## MnZnO<sub>2</sub> (Pmc2<sub>1</sub>, no. 26), -3% biaxial strain in the (001) plane
GGA-PBE results
unit-cell edge length a: 3.236 Å
unit-cell parameter b: 5.615 Å
c: 5.567 Å
D<sub>calc</sub>: 5.000 g/cm^3
mean NN distance: 2.006 Å
shortest O nearest-neighbour distance: 1.993 Å